Calculated properties

When the gas-phase dissociative electron attachment e⁻ + GeMe2(OMe) → GeMe(OMe) + CH3⁻ is calculated with CCSD(T)//ωB97X-D3(BJ) (remark: not checked against measurements), the E$_{th}$ (thermochemical, 0 K) is 1.47 eV. We ran HSE06 on r2SCAN geometries on an O atom (bonded to 2 Ga and 1 Zn; 2.98 Å from the defect) at interstitial H (charge -1; as a hydroxyl; nearest metals Zn at 2.4 Å, Zn at 2.5 Å, Zn at 2.6 Å, In at 3.3 Å and Ga at 3.4 Å) in InGaZnO$_{4}$ (amorphous, low density, 5.53 g/cm³) (remark: such values missed their lab check; a learned potential made the glass; it may ionize in a larger cell; metals trap two of the electrons, and in HSE06 such forms are almost never as stable as charge +1; includes a lasting rearrangement of the glass) and found that its ¹⁷O quadrupolar coupling constant C_Q is 4.80 MHz.